## monoclinic HfO2, Br on the O site, on the O site with 3 Hf neighbours at a mean 2.08 Å, net spin 0 μB at charge +3 and 1 μB at charge +2
DD-r2SCAN + one-dimensional multiphonon theory with HSE06 coupling results
remark: it has rearranged away from the named sites; a lower electronic state was found; one charge is never the lowest (negative U); the host also self-traps holes; the repulsion is overstated; such values missed their lab check badly, and real capture can be far faster
direct multiphonon capture cross-section at 300 K (hole capture at charge +2): 5.2e-21 cm²